DFT results

- 4H-SiC (P63mc), carbon-site beryllium, C_k site, net magnetic moment 1 μB when the charge is -1 and 0 μB when it is -2: r²SCAN + one-dimensional multiphonon theory with HSE06 coupling (remark: the same atoms are lower as another defect; from an extrapolated curve; other routes probably dominate; such values missed their lab check badly, and real capture can be far faster) direct multiphonon-emission cross section for valence-band hole capture at 300 K, q = -2 3.3e-21 cm²
- beta-Si3N4, silicon-site germanium neighboring a nitrogen monovacancy, N site with 3 Si ligands, mean bond length 1.73 Å, net spin moment 1 μB when the charge is 0 and 0 μB when it is -1, metastable geometry at charge -1: DD-r²SCAN + one-dimensional multiphonon theory with HSE06 coupling (remark: other routes probably dominate; such values missed their lab check badly, and real capture can be far faster) direct multiphonon-emission cross section for valence-band hole capture at 300 K, q = -1 2.9e-24 cm²
- wurtzite GaN (P63mc), Pd on Ga's site, net spin 3 μB at charge 0 and 2 μB at charge -1: HISS + one-dimensional multiphonon theory with HSE06 coupling (remark: other routes probably dominate; such values missed their lab check badly, and real capture can be far faster) direct multiphonon-emission cross section for valence-band hole capture at 300 K, q = -1 3.8e-24 cm²
- monoclinic HfO2 (P21/c), hafnium-site zirconium neighboring an oxygen monovacancy, O site with 4 Hf ligands, mean bond length 2.20 Å, net spin moment 1 μB when the charge is +1 and 0 μB when it is 0, metastable geometry at charge +1: r²SCAN + one-dimensional multiphonon theory with HSE06 coupling (remark: other routes probably dominate; such values missed their lab check badly, and real capture can be far faster) direct multiphonon electron capture cross-section at 300 K, charge state +1 1.1e-15 cm²
- α-quartz SiO2 (P3221), oxygen-site sulfur neighboring an oxygen monovacancy, overall spin moment 0 μB when the defect charge is 0, 1 μB when it is -1: DD-r²SCAN + one-dimensional multiphonon theory with HSE06 coupling (remark: the same atoms are lower as another defect; the carrier changes its orbital on the way; from an extrapolated curve; other routes probably dominate; such values missed their lab check badly, and real capture can be far faster) direct multiphonon electron capture cross-section at 300 K, charge state 0 4.7e-17 cm²
- InGaZnO4 (P2/m), oxygen-site selenium, cation-ordered structure, O site coordinated by 1 Ga + 3 In, average distance 2.15 Å, total magnetic moment 1 μB for q = +1 and 0 μB for q = 0, metastable configuration for q = +1: DD-r²SCAN + one-dimensional multiphonon theory with HSE06 coupling (remark: one charge is never the lowest (negative U); from an extrapolated curve; other routes probably dominate; such values missed their lab check badly, and real capture can be far faster) direct multiphonon-emission cross section for valence-band hole capture at 300 K, q = 0 1e-17 cm²
- Si, iron in an interstitial position, overall spin moment 3 μB when the defect charge is +1, 2 μB when it is 0: r²SCAN + one-dimensional multiphonon theory with HSE06 coupling (remark: this level is far from its measurements; from an extrapolated curve; other routes probably dominate; such values missed their lab check badly, and real capture can be far faster) direct multiphonon electron capture cross-section at 300 K, charge state +1 5.2e-24 cm²
- monoclinic Ga2O3, gallium-site chromium, 4-coordinate Ga site, mean Ga–O bond length 1.84 Å, spin-only moments 0 μB (charge +3) and 1 μB (charge +2): r²SCAN + one-dimensional multiphonon theory with HSE06 coupling (remark: a lower electronic state was found; one charge would lose its carrier to a band; from an extrapolated curve; other routes probably dominate; such values missed their lab check badly, and real capture can be far faster) direct multiphonon electron capture cross-section at 300 K, charge state +3 1.7e-23 cm²
- bixbyite In2O3 (Ia-3), Li on In's site, on the In site with 6 O neighbours at a mean 2.19 Å, net spin 1 μB at charge +1 and 0 μB at charge 0: HISS + one-dimensional multiphonon theory with HSE06 coupling (remark: the same atoms are lower as another defect; the carrier changes its orbital on the way; the host also self-traps holes; from an extrapolated curve; near or past the s-wave limit, so it only shows fast capture; depends on where the coupling is taken; such values missed their lab check badly, and real capture can be far faster) direct multiphonon-emission cross section for valence-band hole capture at 300 K, q = 0 1.3e-14 cm²